Simulation summary

[B3LYP-D4/C-PCM] the first transition state in the aqueous cleavage of the Si-C bond of SiF3-CH2SiH3 (a cluster model of SiC or SiCO) by acid hydrolysis with H3O⁺, 3 further explicit waters, etchant at 1 mol/L, associative path; at this point: Si-O forms (remark: the vibrations don't confirm a saddle): d(Si–C) for the bond to the leaving group = 1.818 Å, unsigned wavenumber of the imaginary mode = 26 1/cm, r(Si–O, forming) = 2.938 Å, angle between the forming bond and the leaving-group bond = 81 deg
[rev-vdW-DF2//r2SCAN+rVV10] InMe3 adsorbed on Ge(100)-(2×1), with one H on each dimer atom, coverage 0.78 per nm², reacted: split into InC2H6 (on Ge) and CH3 (on Ge), 1 In-C bond opened (remark: not checked against measurements; other products may be lower): E_ads for reactive adsorption from the gas phase (negative if exothermic) = -0.79 eV
[LC-ωPBE-D3(BJ)/SMD//B3LYP-D4 with no outer waters] aqueous conversion of [Ti(PO4)(OH)3(H2O)]²⁻ (distorted octahedral, singlet, ligand bound by 2 phosphoryl O) to [Ti(PO4)(OH)3]²⁻ (trigonal bipyramidal, singlet, ligand bound by 2 phosphoryl O), balanced by liquid water; ligand, in any protonation state: phosphate (remark: not checked against measurements): standard Gibbs energy change at 25 °C = -5.8 kJ/mol
[transition-state theory with Eckart tunneling on r2SCAN-D4//ωB97X-D3(BJ)] vapor-phase ligand metathesis of NbCl₅ with Si₂H₆ giving NbHCl₄ and SiH₃SiH₂Cl (remark: not checked against measurements): base-10 logarithm of the limiting high-pressure rate constant k∞ in cm³ molecule⁻¹ s⁻¹ at 100 °C = -24.7, base-10 logarithm of the limiting high-pressure rate constant k∞ in cm³ molecule⁻¹ s⁻¹ at 200 °C = -22.5, base-10 logarithm of the limiting high-pressure rate constant k∞ in cm³ molecule⁻¹ s⁻¹ at 300 °C = -21.1, base-10 logarithm of the limiting high-pressure rate constant k∞ in cm³ molecule⁻¹ s⁻¹ at 400 °C = -20.0
[one-shot HSE06 on r2SCAN+rVV10 orbitals and geometries] a free-standing (101) film of 5 cation layers cut from tetragonal (P42/nmc) ZrO2, indexed on a 3.6 × 3.6 × 5.2 Å cell, at +1.5% biaxial strain, bare (remark: not checked against measurements; it may have no barrier to the lower form; only metastable; the k-mesh can miss a band edge): ionization energy averaged over both surfaces = 7.80 eV, electron affinity averaged over both surfaces = 2.27 eV, calculated energy gap (counting any surface states) = 5.5 eV
[DFT (r2SCAN)] a-InGaZnO₄, O atom (neighbours Ga at 1.87 Å (which has 4 O), Ga at 1.93 Å (5 O), In at 2.09 Å (5 O); 2.91 Å from the defect) at an O vacancy holding one H (charge +1; as H on metal; the missing O was bonded to 2 In and 1 Ga; nearest metals Ga at 1.8 Å, In at 2.2 Å, In at 3.0 Å, Ga at 3.7 Å and Ga at 3.7 Å) (remark: such values missed their lab check; a learned potential made the glass): ¹⁷O quadrupolar coupling constant C_Q = 4.44 MHz, ηQ = 0.21
[r2SCAN+rVV10] O on B's site beside Cl on N's site in free-standing monolayer h-BN (remark: the same atoms are lower as another defect; depends on the cell's size; not checked against measurements): association energy (neutral defects, energy released on pairing) = 5.26 eV
[B2GP-PLYP-D3(BJ)//ωB97X-D3(BJ)] the gas-phase dissociative ionization e⁻ + GaCl(OEt) → Ga(OEt)⁺ + Cl + 2 e⁻ (remark: not checked against measurements): Eth (thermochemical, 0 K) = 11.11 eV